Tl$_{2}$CaS$_{2}$ (space group R-3m) by r²SCAN+rVV10 => crystal density 6.22 g/cm3, decomposition energy (negative if stable) 14 meV atom⁻¹, cohesive energy per atom 3.85 eV atom⁻¹
MgPd4Au3 (space group I4/mmm) by r2SCAN meta-GGA => ρ(300 K) 4 micro-ohm cm